First-principles data

Compound & Symmetry & Case & Functional & Remark & Result \\
\hline
bare, unpassivated amorphous Al2O3 & - & C atom (bonded to 2 C and O, and to O of the surface) of intact adsorbed acetylacetone (enol), adsorbate coverage of 0.90 per nm² & r²SCAN on r²SCAN+rVV10 geometries & one small patch, and a learned potential made the glass; at best metastable, as a reacted form is lower & Bader atomic charge q(C) in the electronic ground state 0.89 e; C Bader charge (core-hole state, incl. hole charge) -0.16 e; adsorbate's uptake of Bader electrons in response to core ionisation (overstates the charge transfer) 0.57 \\
α-cristobalite SiO2(101) surface with 4.9 single silanol groups per nm² & - & N atom (in C6H20N4Ta; bonded to 2 C and Ta; accepting an H bond from O) of the adsorbed product of the step O-Ta(NMe2)4* + NH3 → O-Ta(NH2)(NMe2)3* + HNMe2 (earlier: Ta(NMe2)5 binds at O-H and loses NMe2 as HNMe2), adsorbate coverage of 0.61 per nm² & r²SCAN ΔSCF on r²SCAN+rVV10 geometries & its lab check passed, but had no case like this; the product may have lower forms & E_B(N 1s) (adsorbate-free surface E_vac = 0, calibrated to one experimental line) 404.17 eV \\
aqueous W–N bond cleavage by H2O2 (O–O bond intact) in the WO2(OH)-NHWO2OH cluster model of an oxidized tungsten nitride surface & - & 1 M etchant, 3 more waters treated explicitly, bond from the metal to the incoming group forms first & r²SCAN-D4/SMD//B3LYP-D4 & this method missed its lab check; includes the metal's uptake of water; the metal may hold too few waters; forms with a further bridge, which can be much lower, were left out & Gibbs free energy of the reactant complex relative to the separated reactants at 25 °C -41.1 kJ/mol; ΔG of TS1 for W-O bond formation at 25 °C with respect to the separate reactants -36.4 kJ/mol; relative free energy of the pre-cleavage intermediate carrying a new non-aqua ligand on the metal (25 °C, sum of isolated reactants set to zero) -47.7 kJ/mol; G(TS2) − G(separated reactants) for the W–N bond-breaking step at 25 °C -27.1 kJ/mol; ΔG of the product complex vs. separated reactants (25 °C) -137.4 kJ/mol \\
adsorbate-free θ-phase TaN(0001) with Ta as the top layer & - & ordered monolayer of the carboxylic acid C11H5F17O2 (R-COOH → RCOO* + ½ H2, R = 1H,1H,2H,2H-perfluorodecyl), 3.36 molecules/nm², 1 per cell & rev-vdW-DF2 & this kind of calculation missed its lab check; such changes were mostly too negative; a carboxylate has bent over, and binds through its carbon too & work function shift ΔΦ on coating -0.48 eV \\
Ti2CN & I41/amd & Pd migration by the vacancy mechanism, an ordered alloy, on Ti's site, paired with a vacancy of Ti & PBEsol on r²SCAN geometries & not checked against measurements & E_b(solute–vacancy), with E_b > 0 for attraction 0.25 eV \\
Ta4N3 & I4/mmm & - & r²SCAN+rVV10 on rescaled r²SCAN geometries & - & formation energy per atom -1.10 eV atom⁻¹ \\
freestanding Hf0.5Zr0.5O2 membrane with (100) faces and 6 cation layers, derived from the antipolar orthorhombic Pbca polymorph & - & planes indexed in a 10.0 × 5.2 × 5.1 Å lattice, alternating hafnium and zirconium planes, oxygen adatoms bound as peroxide at 1 per 27 Å² on each face & one-shot HSE06 on r²SCAN+rVV10 orbitals and geometries & not checked against measurements; the k-mesh can miss a band edge & bulk-referenced electron affinity (average of the two surfaces) 2.88 eV \\
the reaction cyclo[CCH2CHCHCCHCHCH]* → cyclo[CCHCHCHCCHCHCH]* + H* on Rh(100) & - & - & RPBE//rev-vdW-DF2 & not checked against measurements & reaction energy with each species adsorbed separately -0.05 eV \\
H-passivated Ge(111) surface with one H per top-layer Ge & - & ordered monolayer of the alkyne C10H18 (Ge-H* + R-C≡CH → Ge-CH=CHR*, R = octyl) & rev-vdW-DF2 & this kind of calculation missed its lab check & surface density that minimises the energy per molecule, of the two values 3.61 and 4.81 4.81 molecules/nm² \\
the reaction CH3OH* → CH2OH* + H* on Ir(111) precovered with 1.9 hfac per nm² & - & 1.61 nm² cell, hfac: hexafluoroacetylacetonate & r²SCAN+rVV10//rev-vdW-DF2 & not checked against measurements & reaction energy with each species adsorbed separately 0.00 eV \\
In-Ga-Zn oxide (amorphous, 3:2:1 metal atomic ratio) & - & Ga atom (with a share of the trapped electrons; neighbours O at 1.88, 1.91 and 1.94 Å; nearest metal Ga at 2.38 Å; 1.73 Å from the defect) at an O vacancy holding one H (charge -1; as H on metal; the missing O was bonded to 2 In and 2 Ga; nearest metals Ga at 1.6 Å, Ga at 1.7 Å, In at 2.5 Å, In at 2.9 Å and In at 3.5 Å) & r2SCAN & a learned potential made the glass; metals trap two of the electrons, and in HSE06 such forms are almost never as stable as charge +1; includes a lasting rearrangement of the glass & defect-induced increase in the s-electron population of the atom's sphere 0.10 \\
Co(CO)4* ⟶ Co(CO)3* + CO* on Co/Si-terminated CoSi(100) with a CH3 areal density of 5.1 per nm² & - & lateral cell area: 1.17 nm² & harmonic transition-state theory on r²SCAN+rVV10//rev-vdW-DF2 & the same calculation in rev-vdW-DF2 missed its lab check on clean surfaces' barriers; the barrier may be too low, as DFT didn't follow the whole path; no saddle was found on the path; the slab's lower magnetic state isn't used; may be too fast, as any rise to the separated fragments isn't counted & decadic logarithm of the reactive sticking coefficient at 300 °C in the absence of blocking by the layer 0.0 \\
Ni3Si & Pm-3m & Ca_Ni defect, rich limits from the elemental reference phases or the onset of spontaneous vacancy formation, neglecting secondary compound phases & PBEsol on r²SCAN geometries & not checked against measurements & heat of solution of bulk calcium at the Ni-rich limit 3.09 eV; heat of solution of bulk calcium at the Si-rich limit 2.39 eV \\
2H-WSe2 & - & (O_Se–Nb_W) defect complex, 2H polytype, at the measured lattice, charge -1, atom: O with 2 W at 2.06 Å and 1 Nb at 2.11 Å, part of the defect & PBEsol ΔSCF on r²SCAN geometries & such values missed their lab check & O 1s core-level shift with respect to O_Se in the 0 charge state -0.64 eV \\
amorphous Si2N2O with 1.7 NH2, 3.4 OH and 3.4 NH per nm² & - & reaction NH2* + H2S → SH* + NH3 (surface group's replacement), lateral cell size 1.18 nm² & r²SCAN+rVV10 & not checked against measurements; its edge-sharing tetrahedra may be unusually reactive; one patch of a glass that a learned potential made; the by-product is still bonded & reaction energy from isolated reactants to adsorbed products (before desorption) -0.13 eV; energy required to desorb the gaseous product 0.13 eV \\
the reaction Si2Cl6* → SiCl2SiCl3* + Cl* on Si-terminated C54-TiSi2(111) precovered with 8.8 Cl per nm² & - & 1.36 nm² cell & RPBE//rev-vdW-DF2 & the layer has a lower arrangement that the search missed; the surface itself rearranges; counts from the reactant's rearranged layer; the search may have missed a lower arrangement of the layer; may include a further rebuilding of the surface; it binds differently on the clean surface & transition-state destabilisation relative to the clean surface, both energies referenced to the gas (positive = less stable) 2.18 eV \\
NiCl2(ads) → NiCl(ads) + Cl(ads) on Ni-terminated δ-Ni2Si(100) (axes b < a < c), Si-precovered at 13.4 nm⁻² & - & lateral cell area: 1.05 nm² & r²SCAN+rVV10//rev-vdW-DF2 & this method puts whole depositions too far uphill; the surface itself rearranges; it may split as it lands & reaction energy with each species adsorbed separately -0.78 eV \\
β-Si3N4(0001) functionalized with NH2 at 6.0/nm² and NH at 6.0/nm² & - & band of the Ru-C stretch of CH bonded to two C and Ru (2 modes per cell) at the reacting site after the step N-H* + RuCp2 → N-Ru(C5H5)* + CpH, A_cell = 1.5 nm² & PBEsol & the product may have lower forms & average bond length for the stretching mode 2.105 angstrom \\
(2×1)-reconstructed Si(100) surface with each dimer atom capped by a single H & - & etch step H2O2(g) → H2O (near the surface, with no covalent bond to it) + O (on a further Si and a further Si), with the surface's Si-Si parted (the first reaction of H2O2 near the Si-Si dimer bond of (*Si)2(*SiH)SiH; biaxially strained by -2%), 1.14 nm² slab model & RPBE//r²SCAN+rVV10 & not checked against measurements & E_ads of the reactant (negative if bound) 0.10 eV; reaction energy ΔE_r (product relative to isolated reactants) -4.51 eV \\
monoclinic ZrO2 & P21/c & (La_Zr–Ge_Zr) defect complex, ground-state structure at each charge state q & HSE06 & the pair may not be bound; not checked against measurements & relaxation volume in charge state -3 with the Fermi level at the valence band maximum 25.8 Å3; relaxation volume in charge state -3 with the Fermi level at the conduction band minimum 27.5 Å3; formation energy shift per percent of tensile biaxial (001) strain, q = -3, at E_F = E_V -383 meV/%; strain derivative of the defect formation energy under uniaxial tension along [100], charge state -3, Fermi level at the VBM -246 meV/% \\
InGaZnO4 & P2/m & (F_i–Li_Zn) defect complex, ordered cations, spin moment of 4 μB in the +2 charge state and 3 μB in the +1 charge state & HSE06 + one-dimensional multiphonon theory & the same atoms are lower as another defect; the carrier changes its orbital on the way; from an extrapolated curve; other routes probably dominate; such values missed their lab check badly, and real capture can be far faster & direct multiphonon electron capture cross-section at 300 K, charge state +2 1.4e-20 cm²; direct multiphonon electron capture cross-section at 150 K, charge state +2 3.3e-22 cm²; direct multiphonon electron capture cross-section at 450 K, charge state +2 1.9e-19 cm²; C_n (300 K, direct multiphonon capture, defect charge q = +2 before capture) 3.2e-13 cm³/s; E_a of the electron capture cross section around 300 K, defect initially in charge state +2 0.17 eV \\
cubic Y2O3 & Ia-3 & (Si_Y–Si_Y) defect complex, charge +2, C1 symmetry, local vibrational mode: the 2nd highest of 8 & PBEsol at r²SCAN's lattice & its lab check passed, but had no case like this & harmonic vibrational wavenumber 791 1/cm \\
CuAu-I ordered InGaAs2 & P-4m2 & As on Ga's site, net spin 0 μB at charge +2 and 1 μB at charge +1 & HISS & - & generalised configuration coordinate offset ΔQ between the +2 and +1 charge states 2.16 amu^½ Å; maximum ionic displacement between the +2 and +1 charge states 0.11 angstrom \\
interstitial H near the interface of Si2N2O on Si(001) & - & 2.7 Å into the Si from interface 1, bonded to 1 N at charge +1, bonded to 1 Si at charge -1 & HSE06 & one site in one model; its depth differs with its charge; this method missed its lab check; includes rebonding & mass-weighted structural difference between the equilibrium geometries in charge states +1 and -1 4.6 amu^½ Å \\